Calculated properties

At the hybrid DFT (HSE06) level, Pr3ReO7 in Cmcm (remark: 4f levels left out) shows a theoretical minimum direct band gap of 1.66 eV.
According to hybrid DFT (HSE06), Np2AsON in No. 156 has a theoretical minimum direct band gap of 1.18 eV.
At the hybrid DFT (HSE06) level, Y2VO8P in No. 119 shows a theoretical minimum direct band gap of 4.67 eV and a theoretical E_g^SOC of 4.67 eV.
According to hybrid DFT (HSE06), Mo2MgCaO8 in No. 119 has a theoretical minimum direct band gap of 5.23 eV and a theoretical E_g^SOC of 5.21 eV.
At the hybrid DFT (HSE06) level, NbHgI6 in No. 12 shows a theoretical minimum direct band gap of 1.45 eV.
According to hybrid DFT (HSE06), VMnF6 in No. 2 has a theoretical minimum direct band gap of 2.26 eV.
At the hybrid DFT (HSE06) level, Mo2DySbO9 in No. 15 (remark: 4f levels left out) shows a theoretical minimum direct band gap of 4.27 eV, a theoretical E_g^SOC of 4.21 eV and a theoretical E_g^dir (with SOC) of 4.26 eV.
According to hybrid DFT (HSE06), C6H6ONBr in No. 4 has a theoretical minimum direct band gap of 4.79 eV and a theoretical E_g^SOC of 4.75 eV.